When YAgSi2 (Cmcm) is calculated with r2SCAN meta-GGA, the ħω_p (intraband, unscreened) is 3.88 eV, the lowest unscreened intraband plasma energy over electric-field directions is 3.61 eV, the energy of the lowest-lying plasmon is 14.88 eV, the percentage of solar radiation absorbed by an opaque slab is 42 %, the visible light transmission (VLT) through a 10 nm film is 24 % and the hyperbolic spectral bandwidth Δ(ħω) is 0.00 eV.
When Sc3S4 (C2/m) is calculated with r2SCAN meta-GGA, the ħω_p (intraband, unscreened) is 2.14 eV, the lowest unscreened intraband plasma energy over electric-field directions is 0.94 eV, the energy of the lowest-lying plasmon is 18.95 eV, the percentage of solar radiation absorbed by an opaque slab is 75 %, the visible light transmission (VLT) through a 10 nm film is 85 % and the hyperbolic spectral bandwidth Δ(ħω) is 0.17 eV.
We ran r2SCAN meta-GGA on Y5Ru3 (I4/mcm) and found that its ħω_p (intraband, unscreened) is 2.21 eV, its lowest unscreened intraband plasma energy over electric-field directions is 1.86 eV, its energy of the lowest-lying plasmon is 10.49 eV, its percentage of solar radiation absorbed by an opaque slab is 41 %, its visible light transmission (VLT) through a 10 nm film is 19 % and its hyperbolic spectral bandwidth Δ(ħω) is 0.00 eV.
We ran r2SCAN meta-GGA on Pd2PtTe2 (Ibam) and found that its ħω_p (intraband, unscreened) is 3.78 eV, its lowest unscreened intraband plasma energy over electric-field directions is 3.38 eV, its energy of the lowest-lying plasmon is 16.55 eV, its −ε_1/ε_2 at 633 nm is 0.21, its percentage of solar radiation absorbed by an opaque slab is 41 % and its visible light transmission (VLT) through a 10 nm film is 32 %.